r2SCAN run on U4Os7Ge6 (Im-3m) finished: magnetisation μ0M = 0.29 T, DOS spin polarization at EF = 63 %